First-principles data

At the GGA-PBEsol level, YInSe2 (space group R-3m, No. 166) (remark: doubtful) shows a static k value of 28.0.